Within hybrid DFT (HSE06), tetragonal GaCo2Fe (P4/mmm, no. 123) is found to have a net moment of 1.37 μB/atom. In the lab, GaCo2Fe (Fm-3m) shows a saturation moment per atom of 1.3 μB (low temperature compared to Tc, SQUID magnetometry).
Within SOGGA, orthorhombic PdSiS (Pca2_1, no. 29) is found to have a volume of 15.7 Å³/atom.
trigonal Ni3Co5Fe2 (P3m1, no. 156) was studied in PET-OMat-S (machine-learned potential), where its bulk modulus equals 152 GPa.
orthorhombic TaW3Si8 (Cmmm, no. 65) was studied in TPSS, where its density of states within about 0.4 eV of the Fermi level equals 0.206 states/eV per atom.